First-principles data

| Compound | Space group | System | Method | Remark | Result |
|---|---|---|---|---|---|
| Ir | Fm-3m | Al on Ir's site at the 1/2⟨110⟩ edge dislocation, Burgers vector 1/2⟨110⟩, line along ⟨112⟩, glide plane (111), one defect per 9.4 Å of line | RPBE on PBEsol geometries | the same calculation in r2SCAN missed its lab check in other metals | defect–dislocation interaction energy, with attraction counted as positive 0.45 eV |
| Al1 N1 | P63mc, no. 186 | Fe substituting for Al at a c-type threading screw dislocation (TSD), b = [0001], u = [0001], lowest-energy core of those found, linear defect density 1/(10.0 Å) | dielectric-dependent r²SCAN hybrid on r²SCAN geometries | the same calculation in r2SCAN missed its lab check in Si | binding energy to the dislocation in charge state 0 (positive = attractive) 1.04 eV |
| Ge | Fd-3m, no. 227 | Ge-site Ni impurity at the 90-degree Shockley partial dislocation, Burgers vector 1/6⟨112⟩, line along ⟨110⟩, glide plane (111), core structure: glide set, with the double-period reconstruction, one defect per 16.1 Å of line | r2SCAN | this method missed its lab check in Si | binding energy to the dislocation (positive = attractive) at a Fermi level 0.02 eV above the VBM 0.77 eV; binding energy to the dislocation (positive = attractive) at a Fermi level 0.24 eV above the VBM 0.94 eV |
| As1 Ga1 | F-43m, no. 216 | missing gallium atom in the gallium-terminated core of the 90° Shockley partial, Burgers vector 1/6⟨112⟩, line along ⟨110⟩, glide plane (111), core structure: glide set, with the double-period reconstruction, one defect per 16.0 Å of line | r2SCAN | this method missed its lab check in Si; includes the potential of a charged line, which depends on the cell | binding energy to the dislocation (positive = attractive) at a Fermi level 0.21 eV above the VBM 2.55 eV; binding energy to the dislocation (positive = attractive) at a Fermi level 0.82 eV above the VBM 0.78 eV |